Calculated properties

ωB97M-V/SMD//B3LYP-D4 run on the first intermediate in the aqueous oxidation of the Ge-Ge bond of GeH(OH)2-GeH3 (a cluster model of germanium) by H2SO5, 3 further explicit waters, etchant at 1 mol/L, its parts already together, multistep oxidation; at this point: adduct finished: Ge-Ge Wiberg bond order (bond to the leaving group) = 0.94, intrinsic atomic orbital charge on the central Ge = 1.01 e, intrinsic atomic orbital charge on the leaving Ge = 0.30 e